crystal	space group	functional	result
AlB2-type BaGa2	P6/mmm	r2SCAN	smallest gallium–gallium separation d_min 2.55 angstrom; minimum barium–gallium bond distance d_min 3.62 angstrom
C16H20MnN8O6	#2	r2SCAN+rVV10	minimum manganese–oxygen bond distance d_min 2.10 angstrom
Ca3AlP3	P21/c	r2SCAN	minimum aluminum–phosphorus bond distance d_min 2.34 angstrom; minimum calcium–phosphorus bond distance d_min 2.82 angstrom
Rb2Ni(SO4)2·6H2O Tutton salt	-	r2SCAN+U	minimum hydrogen–oxygen bond distance d_min 0.98 angstrom; minimum sulfur–oxygen bond distance d_min 1.48 angstrom; minimum nickel–oxygen bond distance d_min 2.03 angstrom; minimum rubidium–oxygen bond distance d_min 2.86 angstrom
AgInF4	#65	r2SCAN	minimum indium–fluorine bond distance d_min 2.02 angstrom; minimum silver–fluorine bond distance d_min 2.40 angstrom
Sc4Mo2Al3C3	#15	r2SCAN	minimum molybdenum–carbon bond distance d_min 2.08 angstrom; minimum scandium–carbon bond distance d_min 2.27 angstrom; smallest aluminum–aluminum separation d_min 2.68 angstrom
Pd5AuZn4	#123	r2SCAN	minimum palladium–zinc bond distance d_min 2.58 angstrom; minimum palladium–gold bond distance d_min 2.85 angstrom
Ca2AgGa	Amm2	r2SCAN	minimum silver–gallium bond distance d_min 2.76 angstrom; minimum calcium–silver bond distance d_min 3.06 angstrom; minimum calcium–gallium bond distance d_min 3.12 angstrom
La2MgMoO6	#14	r2SCAN+U	minimum molybdenum–oxygen bond distance d_min 2.01 angstrom; minimum magnesium–oxygen bond distance d_min 2.05 angstrom; minimum lanthanum–oxygen bond distance d_min 2.40 angstrom
Hf3NiAu2Zn3	#189	r2SCAN	minimum nickel–zinc bond distance d_min 2.49 angstrom; minimum gold–zinc bond distance d_min 2.70 angstrom; minimum hafnium–nickel bond distance d_min 2.71 angstrom
C13H20O4	#5	r2SCAN+rVV10	minimum carbon–hydrogen bond distance d_min 1.09 angstrom; minimum carbon–oxygen bond distance d_min 1.21 angstrom
Ni2S3	#167	r2SCAN	minimum nickel–sulfur bond distance d_min 2.28 angstrom